Calculated properties

Q: What does r2SCAN meta-GGA give for the (110) Ni4Cu5 surface (space group I4/mmm) (10.5 Å thick layer)?
A: The near-Fermi-level density of states (DOS, window half-width ≈ 0.2 eV) is 0.798 states/eV per atom, the spin polarisation near the Fermi level is -61.46 % and the largest local magnetic moment (spin contribution) is 0.822 μ_B.

Q: What does vdW-DF2 give for a (110)-oriented slab of TiTe4 (ca. 14 Å thick, outermost tellurium exchanged for selenium)?
A: The near-Fermi-level density of states (DOS, window half-width ≈ 0.2 eV) is 0.342 states/eV per atom.